Computed values

r²SCAN gives Au2AgCuMg2Sc2 (P-4m2) a mean Bader charge (Sc) of 1.60 e, a mean Bader charge (Mg) of 1.57 e, a mean Bader charge (Cu) of -1.09 e, a mean Bader charge (Ag) of -1.12 e and a mean Bader charge (Au) of -2.07 e.
r2SCAN+rVV10 gives InAuS2 (I-42m) a mean Bader charge (Au) of 0.03 e, a mean Bader charge (In) of 1.32 e and a mean Bader charge (S) of -0.68 e.
r²SCAN predicts that SrAu3Ge (P4/nmm) has a mean Bader charge (Sr) of 1.50 e, a mean Bader charge (Au) of -0.57 e and a mean Bader charge (Ge) of 0.21 e.
r²SCAN gives Rh2HoB2C (I4/mmm) a mean Bader charge (Ho) of 1.85 e, a mean Bader charge (Rh) of -0.50 e, a mean Bader charge (B) of 0.78 e and a mean Bader charge (C) of -2.42 e.